DFT (r2SCAN) gives Pb2UTeO8 (P21/c) an elastic stiffness constant C44 of 33.4 GPa, an elastic stiffness constant C55 of 30.8 GPa, an elastic stiffness constant C66 of 34.8 GPa, an elastic stiffness constant C15 of -6.5 GPa, an elastic stiffness constant C25 of -7.2 GPa and an elastic stiffness constant C35 of -11.5 GPa.
r2SCAN+rVV10 predicts that BiMg2 (P4/nmm) has a reflectivity (450 nm) of 54 %, a reflectivity (550 nm) of 55 %, a reflectivity (633 nm) of 47 % and a reflectivity (650 nm) of 46 %.
r2SCAN+rVV10 gives CuCs2H3 (P6_3/mmc) an electron effective mass of 1.10 mₑ.
r2SCAN+rVV10 shifted to the HSE06 gap gives TlLaI (P-3m1) a computed onset–gap separation (E_onset − E_gap) of 0.76 eV, an absorption threshold for vertical transitions at α = 10 μm⁻¹ of 1.58 eV, a direct contribution to the absorption coefficient at 589 nm of 61 per μm and a maximum theoretical PV efficiency for a 0.5-micrometer-thick absorber (direct absorption only) of 8.2 %.
r2SCAN+rVV10 predicts that C15H10N2OS (P-1) has a C 2p orbital occupancy per atom of 2.7, a carbon 2p band centre (filled states only, valence band top at zero) of -5.11 eV, a H 1s orbital occupancy per atom of 0.7, a hydrogen 1s band centre (filled states only, valence band top at zero) of -5.75 eV, an O 2p orbital occupancy per atom of 4.1 and an oxygen 2p band centre (filled states only, valence band top at zero) of -4.53 eV.
hybrid DFT (HSE06) predicts that SrTcN3 (C2/c) has a computed Eg of 2.58 eV.
DFT (r2SCAN) gives AlPd4Y5 (P4/mmm) an unscreened Drude plasma energy of 4.70 eV, a lowest unscreened intraband plasma energy over electric-field directions of 3.60 eV, a lowest plasmon energy of 11.42 eV, a Q_LSP (−ε′/ε″) at 633 nm of 0.22, a solar absorptance αs (opaque) of 41 % and a VLT (10 nm film) of 37 %.
DFT (r2SCAN) predicts that Al6PdY (P4/mmm) has an ε1 at 633 nm of -1.6 and an imaginary part of the relative permittivity at 633 nm of 28.
r2SCAN+rVV10 predicts that Ba4SiTeI2 (P2/m) has an electronic DOS at the Fermi energy of 0.049 per eV per atom.
DFT (r2SCAN) predicts that RhCuLa2O6 (R-3) has a density-of-states mass of conduction electrons of 9.1 mₑ, a conduction-band effective DOS at 300 K of 6.9e+20 cm^-3, an energy offset of the next same-spin conduction band of 0.01 eV, an energy separation to the opposite-spin conduction band minimum of 1.89 eV, a hole effective mass mp* of 1.6 mₑ and a hole DOS mass mdh of 3.2 mₑ.
r2SCAN+rVV10 predicts that MnAs2Se4 (C2/m) has an energy offset ΔE to the next same-spin valence band of 0.01 eV.
DFT (r2SCAN) gives ZnPd6Sb2 (P-62m) a ρλ along the worst axis of 19.2 ×10⁻¹⁶ Ω m².
hybrid DFT (HSE06) gives SnMnMg30O32 (P4/mmm) a largest absolute integrated magnetization in any Mn atomic sphere of 4.02 μ_B.
DFT (r2SCAN) gives ZrTiZn6 (P-6m2) an ε1 at 633 nm of -0.44 and an imaginary part of the relative permittivity at 633 nm of 15.
DFT (r2SCAN) gives the 119Sn Mössbauer spectrum of Sr3Ga2Sn3 (Cmcm) an average isomer shift relative to CaSnO3 or SnO2 of 2.10 mm/s.
DFT (r2SCAN) gives Sc3Mg2Hf2 (Cmmm) an unscreened plasma frequency of 2.44 eV, an rms band velocity at the Fermi level of 2.90 ×10⁵ m/s, a product of resistivity and mean free path of 26.2 ×10⁻¹⁶ Ω m², an ωp,min of 1.79 eV, a Drude plasma energy (maximum over directions) of 2.85 eV and a ρλ product along the best axis of 22.6 ×10⁻¹⁶ Ω m².
DFT (r2SCAN) predicts that LuNi2B2 (C2/c) has an ε1 at 633 nm of -1.7 and an imaginary part of the relative permittivity at 633 nm of 16.
DFT (r2SCAN) predicts that LiC6 (P6/mmm) has an abs. cross section per particle volume (small sphere in water, 400–700 nm) of 45 μm²/μm³ and an abs. cross section per particle volume (small sphere in water, 700–1350 nm) of 11 μm²/μm³.
r2SCAN+rVV10 predicts that Y2LaTl3Te6 (C2/m) has a density-of-states mass of conduction electrons of 2.4 mₑ, a conduction-band effective DOS at 300 K of 9.2e+19 cm^-3, an energy separation to the next conduction band of 0.03 eV, a hole effective mass mp* of 0.25 mₑ, a hole DOS mass mdh of 0.24 mₑ and a 300 K effective density of valence-band states NV of 3e+18 cm^-3.
DFT (r2SCAN) gives PdHf3Sb7 (Pnma) a Hf 5d partial density of states at the Fermi level per eV per Hf atom of 0.44, a Pd 4d partial density of states at the Fermi level per eV per Pd atom of 0.12, a Sb 5s partial density of states at the Fermi level per eV per Sb atom of 0.022 and a Sb 5p partial density of states at the Fermi level per eV per Sb atom of 0.20.
r2SCAN with spin–orbit coupling gives KLaP2Se6 (P21/c) a valence-band spin splitting of 0.00 meV, a spin-splitting parameter α of the valence band of 0.00 eV Å, a spin-splitting energy ΔE (CB) of 0.00 meV and a coefficient α of the linear-in-k spin splitting in the conduction band of 0.00 eV Å.
DFT (r2SCAN) gives InZn2La3 (P4/mmm) an In 5s orbital occupancy per atom of 1.2, an occupied In 5s band centre relative to EF of -5.24 eV, an In 5p orbital occupancy per atom of 2.0 and an occupied In 5p band centre relative to EF of -1.40 eV.
DFT (r2SCAN) predicts that UCu2Li2S4 (C2/m) has an average QTAIM charge of Li of 0.91 e, an average QTAIM charge of Cu of 0.45 e, an average QTAIM charge of U of 2.00 e and an average QTAIM charge of S of -1.18 e.
DFT (r2SCAN) gives SrYAuSi3 (Fmmm) an Y 4d orbital occupancy per atom of 2.1, an occupied Y 4d band centre relative to EF of -2.49 eV, an Au 5d orbital occupancy per atom of 9.6, an occupied Au 5d band centre relative to EF of -5.79 eV, a Si 3p orbital occupancy per atom of 3.2 and an occupied Si 3p band centre relative to EF of -3.66 eV.
r2SCAN+rVV10 gives CrTeSe4 (C2/m) a logarithmic volume derivative of the magnetic moment of 0.40 and a bulk modulus of 24.6 GPa.
DFT (r2SCAN) predicts that Rh6MnW (P4/mmm) has a magnetic moment per atom of 0.48 μB per atom.
DFT (r2SCAN) gives Y4CTe2Se (P2/m) an ε1 at 633 nm of 6.1 and an imaginary part of the relative permittivity at 633 nm of 6.8.
DFT (r2SCAN) predicts that CuCdVO4 (Cmcm) has a Pugh ratio (K/G) of 3.24, a longitudinal elastic wave velocity (vl) of 5.43 km s⁻¹, a vt of 2.54 km s⁻¹, an average sound velocity of 2.86 km s⁻¹, a Debye characteristic temperature of 367 K and a lower limit of lattice thermal conductivity of 1.1 W/m-K.
DFT (r2SCAN) gives SnGa2Ti3 (Cmmm) a logarithmic volume derivative of the magnetic moment of 11.6 and a bulk modulus of 111 GPa.
DFT (r2SCAN) gives Ag4SeF3 (I4/mmm) an abs. cross section per particle volume (small sphere in water, 400–700 nm) of 9.1 μm²/μm³ and an abs. cross section per particle volume (small sphere in water, 700–1350 nm) of 18 μm²/μm³.
DFT (r2SCAN) gives YTiS3 (Pnma) a bulk modulus B of 86 GPa.
r2SCAN+rVV10 predicts that NpDy3Rb3S8 (R-3m) has an average QTAIM charge of Rb of 0.82 e, an average QTAIM charge of Dy of 1.97 e, an average QTAIM charge of Np of 2.04 e and an average QTAIM charge of S of -1.30 e.